According to HSE12s, Pb2Sn2TeS3 (P4/mmm, No. 123) (remark: doubtful: it includes the strain energy of another functional's geometry) has an energy of mixing from PbSnS2 and PbSnTe2 in the P4/mmm structure of 75.05 meV/atom.

At the LDA (VWN) level, PbSnTeS (Pmmm, No. 47) (remark: doubtful: it includes the strain energy of another functional's geometry) shows an energy of mixing from PbSnS2 and PbSnTe2 in the P4/mmm structure of 86.24 meV/atom.

According to r2SCAN, Pb2Sn2Te3S (P4/mmm) (remark: doubtful: the cell and its end members may not have kept one structure) has an energy of mixing from PbSnS2 and PbSnTe2 in the P4/mmm structure of 68.15 meV/atom.